DFT results

compound  space group  theory  result
TiNbCo  Cmcm  DFT (r2SCAN)  bulk modulus 164 GPa
tetragonal KCuAsO₄  I4̄, no. 82  DFT (r2SCAN)  effective density of valence states at 300 K 8e+20 per cm³; distance to the next valence band of its spin 0.00 eV; distance to the valence top of the other spin 0.32 eV
orthorhombic Nb₆AlSn  Amm2, no. 38  DFT (r2SCAN)  interband ε2 (0.5 eV) 68; interband ε2 (0.75 eV) 69; interband ε2 (1 eV) 53; interband ε2 (1.25 eV) 40; interband ε2 (1.5 eV) 37; interband ε2 (2 eV) 25
orthorhombic Cs₃NaPb₄  Cmcm, no. 63  DFT (r2SCAN)  shear modulus 5.9 GPa; Young's modulus 15.1 GPa; Poisson ratio 0.28; density 5.72 g/cm³; hydrostatic bulk modulus 11.5 GPa; universal anisotropy index 0.18